Computed values

Ir deposited on Ir(100) by thermal ALD with alternating Ir(MeCp)(CHD) and CH3OH pulses (doses: 10 Pa for 2 s then 100 Pa for 10 s, with 5 s purges, chd: 1,3-cyclohexadiene) was studied in a mean-field microkinetic model on optB88-vdW//rev-vdW-DF2 (worse than guessing on published processes) (remark: this model missed its lab check; the precursor already loosens a ligand as it lands; the model has no sink for the precursor's carbon, so any that stays limits growth; no growth of Ir, with solid C favoured; that may be false, as this functional puts deposition too far uphill), where its net Ir growth per cycle (100 °C) equals 0.00 atoms/nm², its net Ir growth per cycle (200 °C) equals 0.00 atoms/nm² and its net Ir growth per cycle (300 °C) equals 0.00 atoms/nm².